First-principles data

Task: estimate the PBEsol on HSE06 geometries result for the (H_i + S_As) complex in ZB gallium arsenide (charge +1, spin 1/2, about C3v symmetry, nucleus: As with 4 Ga at 2.44 to 2.45 Å, 8.52 Å from the atom with the most spin, mean of 3 alike) (remark: this charge is never the stable one; the isotropic part lacks core polarization; in a test radical the isotropic part was over 25% off the all-electron value).
Answer: isotropic ⁷⁵As hyperfine coupling a 26.9 MHz and axial ⁷⁵As hyperfine coupling b (A∥ = a + 2b) 5.34 MHz